Calculated properties

crystal	system	functional	remark	XPS chemical shift of Ni 2p3/2 from the substrate component [eV]
pristine (010) facet of Pnma NiSi (smallest lattice constant b)	surface Ni atom (bonded to 5 Si, and to Zn of the adsorbate; 0.1 Å below the adsorbate-free surface's top heavy atom) beside intact adsorbed ZnEt2, surface coverage 0.44 nm⁻²	RPBE ΔSCF on r²SCAN+rVV10 geometries	its lab check passed, but had no case like this; the thin slab distorts; the surface is metastable, as it has a lower form; at best metastable, as a reacted form is lower	-0.71